First-principles data

CdAlSbTe in R3m, rhombohedral (against: CdTe) was studied in G0W0 from r²SCAN, where its computed fundamental band gap from G₀W₀ equals 2.00 eV. Within G0W0 from r²SCAN, ScAlCO in P63mc, hexagonal is found to have a computed fundamental band gap from G₀W₀ of 2.58 eV. MgZn4Te5 in I-4, tetragonal was studied in G0W0 from r²SCAN, where its computed fundamental band gap from G₀W₀ equals 2.85 eV. Sb3AsS6 in Pmc21 was studied in G0W0 from r²SCAN, where its computed fundamental band gap from G₀W₀ equals 1.49 eV. Na2Zn2Si2O7 in Ama2, orthorhombic was studied in G0W0 from r²SCAN, where its computed fundamental band gap from G₀W₀ equals 6.69 eV. Within G0W0 from r²SCAN, Pb3(BO3)2 in C2/m is found to have a computed fundamental band gap from G₀W₀ of 4.41 eV. Within G0W0 from r²SCAN, Ba3ZrO5 in I4/mcm, tetragonal is found to have a computed fundamental band gap from G₀W₀ of 4.61 eV. barium polonide in Fm-3m, cubic was studied in G0W0 from r²SCAN, where its computed fundamental band gap from G₀W₀ equals 2.75 eV. scandium pyrogermanate in Fd-3m, cubic was studied in G0W0 from r²SCAN, where its computed fundamental band gap from G₀W₀ equals 6.44 eV. Al8SbAs7 in F-43m, cubic was studied in G0W0 from r²SCAN, where its computed fundamental band gap from G₀W₀ equals 1.99 eV. CaBi3O6 in C2/c, monoclinic was studied in G0W0 from r²SCAN, where its computed fundamental band gap from G₀W₀ equals 2.22 eV. Bi2Sn2S5 in Pnma, orthorhombic was studied in G0W0 from r²SCAN, where its computed fundamental band gap from G₀W₀ equals 1.39 eV. Within G0W0 from r²SCAN, KAlTe2 in I4/mcm is found to have a computed fundamental band gap from G₀W₀ of 3.08 eV. CaMgS2 in R-3m, rhombohedral was studied in G0W0 from r²SCAN, where its computed fundamental band gap from G₀W₀ equals 4.76 eV. Within G0W0 from r²SCAN, HfSeS in P3m1, trigonal is found to have a computed fundamental band gap from G₀W₀ of 1.82 eV. ZrSnO4 in P2/c, monoclinic was studied in G0W0 from r²SCAN, where its computed fundamental band gap from G₀W₀ equals 5.71 eV. Within G0W0 from r²SCAN, ScGa(BO3)2 in R-3, rhombohedral is found to have a computed fundamental band gap from G₀W₀ of 7.87 eV. Dy3SbO3 in C2/m, monoclinic was studied in G0W0 from r²SCAN (remark: 4f levels left out), where its computed fundamental band gap from G₀W₀ equals 1.38 eV. La3AlO6 in Cmc21, orthorhombic was studied in G0W0 from r²SCAN, where its computed fundamental band gap from G₀W₀ equals 6.87 eV. BiWSbO6 in C2 (against: GaAs) was studied in G0W0 from r²SCAN, where its computed fundamental band gap from G₀W₀ equals 2.89 eV. Zn2SnO4 in Pbam was studied in G0W0 from r²SCAN, where its computed fundamental band gap from G₀W₀ equals 3.50 eV. Ba2SrTi2O7 in I4/mmm, tetragonal was studied in G0W0 from r²SCAN, where its computed fundamental band gap from G₀W₀ equals 3.77 eV. MoAs2O6 in Aea2, orthorhombic was studied in G0W0 from r²SCAN, where its computed fundamental band gap from G₀W₀ equals 3.33 eV. rhombohedral K2Sn2O3 was studied in G0W0 from r²SCAN, where its computed fundamental band gap from G₀W₀ equals 2.51 eV.